Crystal  Space group  Case  Theory  Remark  Result
PtMn2Ni2  P4/m  1 + 1 superlattice  GGA-PBEsol  -  density of electronic states g(E) within roughly 0.4 eV on either side of the Fermi level 0.883 states/eV per atom; spin polarization P close to the Fermi level 30.05 %; largest atomic spin magnetic moment 3.365 Bohr magnetons
TaNbCo  P4/mbm  1 + 1 superlattice  PET-OMat-S (machine-learned potential)  -  bulk elastic modulus 204 GPa
CdTi2Si  R-3m  -  PBEsol+DMFT  -  highest long-lived on-site d-electron moment in the paramagnetic (PM) phase 0.144 Bohr magnetons; max. instantaneous d moment 1.667 Bohr magnetons; m*/m_band 1.188
TaWS4  R3m  1 + 1 superlattice  r2SCAN+D3(BJ)  -  density of electronic states g(E) within roughly 0.4 eV on either side of the Fermi level 0.329 states/eV per atom
Ti3Ag3Pt2  R-3m  1 + 1 superlattice  EAM (force field)  -  bulk elastic modulus 134 GPa
NbMoRu2Co2  P-3m1  2 + 2 superlattice  GGA-PBEsol  -  reflectance (589 nm) 66.97 %; refractive index at 589 nm 5.005; Im(ñ) at 589 nm 4.955; refractive index at 193 nm 0.965; Im(ñ) at 193 nm 2.851
V2RuPt  Pmmm  1 + 1 superlattice  SCAN+rVV10  -  density of electronic states g(E) within roughly 0.4 eV on either side of the Fermi level 1.088 states/eV per atom
TiGeO4  I41/a  -  GGA-PBEsol  doubtful  reciprocal of the direction-averaged inverse hole effective mass 2.672 m₀
HfAuGeSi  P4/nmm  -  LDA  -  reflectance (589 nm) 59.81 %; refractive index at 589 nm 3.590; Im(ñ) at 589 nm 3.829; refractive index at 193 nm 1.374; Im(ñ) at 193 nm 2.480
CsBaSb  P4/nmm  -  LDA  doubtful: it includes the strain energy of another functional's geometry  enthalpy of formation -0.87 eV atom⁻¹
Li2Lu2Pd2SiGe  P3m1  3 + 3 superlattice  HSE  -  mean atomic volume 16.2 Å³/atom
Nb3Ti2Mo2  R-3m  -  r2SCAN+D3(BJ)  -  enthalpy of formation -0.07 eV atom⁻¹
SrCaGe2O6  Pmma  2 + 2 superlattice  HLE17  -  electron effective mass m* 0.21 m₀
Nd2MnReGe2  P-4m2  1 + 1 superlattice  GGA-PBEsol  -  spin polarization P close to the Fermi level 68.32 %; largest atomic spin magnetic moment 3.132 Bohr magnetons
MnFe6Pt  Pmm2  -  r²SCAN  -  net magnetic moment μ 2.44 μ_B/atom
Cr6CuPt  Pm-3  1 + 1 superlattice  HSE  doubtful: it includes the strain energy of another functional's geometry  enthalpy of formation 1.04 eV atom⁻¹
PdPbS  Pca21  -  rMS-RPBEl  doubtful: it includes the strain energy of another functional's geometry  enthalpy of formation -0.25 eV atom⁻¹
VZnAlGa  Pmm2  2 + 2 superlattice  r²SCAN  -  mean interatomic distance between aluminum and its 12 nearest neighbouring atoms 2.723 Å
SnPtSSe3  Cm  -  TASK  -  theoretical energy band gap 1.05 eV
Zr4S5Se2Te  P3m1  -  HSE06+D3(BJ)  -  density of electronic states g(E) within roughly 0.4 eV on either side of the Fermi level 0.183 states/eV per atom
Pt2Co3Cu3  R-3m  1 + 1 superlattice  MACE-MPA-0 (machine-learned potential)  -  enthalpy of formation -0.01 eV atom⁻¹
Ca2PN3  Cmc21  -  HSE  -  median ħω of optical transitions 9.264 eV
MgCo2Zn3SnSi  P3m1  1 + 1 superlattice  TM  -  density of electronic states g(E) within roughly 0.4 eV on either side of the Fermi level 0.416 states/eV per atom
Pb3SnO  Pm-3m  -  LDA  -  density of electronic states g(E) within roughly 0.4 eV on either side of the Fermi level 0.330 states/eV per atom